Computed values

Crystal	Space group	Functional	Energy of mixing from MnPtNi4 and FePtNi4 in the Cmmm structure [meV/atom]	Poisson's ratio (Hill average)	Longitudinal speed of sound in a polycrystal [km/s]	Transverse speed of sound in a polycrystal [km/s]	Elastic Debye temperature [K]
FeMnNi8Pt2	#12	DFT-PBEsol	-0.316	0.297	5.609	3.015	444.1